Computed values

r²SCAN run on Al2SeO6 (101) (space group Pnnm) finished: E_vac − E_VBM = 7.93 eV
r²SCAN run on indium hafnium oxide (In2HfO5) (space group Pnma), (013) facet finished: E_vac − E_VBM = 6.75 eV